crystal; system; method; remark; result
amorphous LaAlO3; one Kr atom, at one cell's bottleneck, in a ring of 5 Al and 5 O atoms, centred 1.62 Å from the nearest atom of the undisturbed glass, closest contact Kr to O 2.56 Å, at the transition state; r2SCAN+rVV10; "a learned potential made the glass; bonds of the glass change; a lower path may be missing"; "harmonic wavenumber ν̃ of the highest-frequency guest mode in a rigid glass matrix 220 cm⁻¹; 2nd highest harmonic frequency from the guest-only partial Hessian 210 cm⁻¹"
TiSi₂O₆ (amorphous); one Cl2 molecule, at one cell's bottleneck, in a ring of 2 Ti, 4 Si and 6 O atoms, centred 2.27 Å from the nearest atom of the undisturbed glass, closest contact Cl to O 2.69 Å, at the transition state; r2SCAN+rVV10; "a learned potential made the glass; bonds of the glass change; for the intact gas, which may also react with the glass"; "harmonic wavenumber ν̃ of the highest-frequency guest mode in a rigid glass matrix 530 cm⁻¹; 2nd highest harmonic frequency from the guest-only partial Hessian 260 cm⁻¹; harmonic wavenumber ν̃ of the 3rd highest guest mode in a rigid glass matrix 200 cm⁻¹; 4th highest guest harmonic frequency in the frozen-host approximation 180 cm⁻¹; 5th highest guest harmonic frequency in the frozen-host approximation 130 cm⁻¹"